Calculated properties

Crystal, Space group, Case, Functional, Remark, Formation energy from the elements [eV atom⁻¹], measured
In3GaSbAs3, Pm, -, DFT-PBE, -, -0.18, -
Heusler AuCuZn2, -, -, PET-MAD-S 1.6 (machine-learned potential), -, -0.17, -
Li2GeMoS6, R-3, -, DFT-PBEsol, -, -0.50, -
K2AgVS4, Fddd, -, DFT-PBE, -, -0.96, -
Fe3Co2, P4/mmm, -, DFT-PBE, -, -0.06, -
PdNiSi2, P21/m, -, optB88-vdW, doubtful: it includes the strain energy of another functional's geometry, -0.42, -
WMoO6, P21/m, -, DFT-PBE, -, -2.06, -
Hf2Cd, I4/mmm, -, TPSS, -, -0.09, -
ScBi2AlO6, P-6m2, -, DFT-PBE, -, -2.08, -
Ga4TeSe3, P-3m1, "P-3m1-ordered, unlike-pair fraction 0%", r²SCAN+D4, doubtful: it includes the strain energy of another functional's geometry, -0.59, -
KLiTa2O6, R3m, -, DFT-r2SCAN, -, -2.46, -
GaAlNP, P3m1, -, DFT (LDA), -, -0.60, -
CaLuB6C6, R3m, -, PET-OMat-S (machine-learned potential), doubtful: it relaxed to a cell whose proportions differ from the given one's by over 8%, -0.07, -
CuAu-ordered Ga2PAs, P-4m2, -, DFT-PBEsol, -, -0.35, -
RbVNiO6, Imma, -, DFT-r2SCAN, doubtful: it includes the strain energy of another functional's geometry, -1.35, -
Na2CsScF6, I4/m, -, PET-MAD-S 1.6+D3(BJ) (machine-learned potential), -, -3.37, -
LuGaO3, C2/m, -, DFT-PBE, -, -2.57, -
In2GaAlSb4, R3m, -, SevenNet-0+D3(BJ) (machine-learned potential), -, -0.05, -
ThPt2, Fd-3m, -, MACE-MPA-0 (machine-learned potential), -, -1.00, -
rock-salt InN, -, -, DFT-PBEsol, -, 0.16, InN (P63mc): formation enthalpy = -4.8 kcal/mol (298 K)
Li13Sn5, P-3m1, -, r²SCAN+SOC, doubtful: it includes the strain energy of another functional's geometry, -0.44, -
Li5NbO5, C2/m, -, DFT-PBE, doubtful: it includes the strain energy of another functional's geometry, -2.26, -
ZrCd3, I4/mmm, -, DFT-PBEsol, -, -0.10, -
Zr2RhAuSn2, R3m, -, DFT-r2SCAN, doubtful: it includes the strain energy of another functional's geometry, -0.83, -